When a Zn atom (neighbours O at 2.04, 2.12, 2.24 and 2.25 Å; H at 1.64 Å; nearest metal Ga at 2.92 Å; 1.64 Å from the defect) at interstitial H (charge -1; as H on metal; nearest metals Zn at 1.6 Å, Ga at 2.0 Å, Zn at 3.0 Å, Zn at 3.1 Å and In at 3.2 Å) in a-InGaZnO₄ at a low density of 5.53 g/cm³ is calculated with r2SCAN ΔSCF (remark: not checked against measurements; a learned potential made the glass; usually not the lowest form at this charge; without the cell's charged background, about 0.2 eV higher per unit of positive charge), the core-level Zn 2p binding-energy shift (relative to its element's mean in the defect-free film) is 0.09 eV.